DFT results

With HSE06, we obtain for Sr2PO3N (space group Pnma) a calculated minimum vertical gap between the valence and conduction bands of 5.26 eV and a calculated band gap with SOC of 5.25 eV.